Calculated properties

Formula & Symmetry & Functional & Result \\
\hline
InGaS2 & C2/c & r²SCAN+rVV10 & gap slope with pressure -175 meV/GPa; calculated gap slope with log volume 4.13 eV; calculated least direct gap slope with log volume 6.67 eV; hydrostatic bulk modulus 23.7 GPa \\
SrTi4O8 & C2/m & r²SCAN+U & gap slope with pressure -13.7 meV/GPa; calculated gap slope with log volume 1.11 eV; log moment slope with log volume 0.41; hydrostatic bulk modulus 81.0 GPa \\